Simulation summary

With DFT-r2SCAN, we obtain for AgBi(SO4)2 in R-3 a conduction-band effective mass parallel to the ab plane of 0.62 m0 and an effective electron mass in the c direction of 0.89 m0.

With DFT-r2SCAN, we obtain for the 119Sn Mössbauer spectrum of SrMgAlSn2 in I-4m2 a Sn Mössbauer isomer shift with respect to CaSnO3 or SnO2 of 2.12 mm/s, a QS(Sn) of 1.47 mm/s, a Vzz at the Sn nucleus of -16.3 ×10²¹ V/m² and a quadrupole asymmetry parameter for tin of 0.76.